Computed values

We ran PBEsol on MgCu2Ga (P4/mmm, No. 123) (+1.2% shear strain between [100] and [001]) and found that its DOS within ~0.2 eV of E_F is 0.272 states/eV per atom, its average electron speed at the Fermi level is 10.66 10⁵ m/s, its strain energy is 0.396 meV per atom and its tangential stress is 0.764 GPa.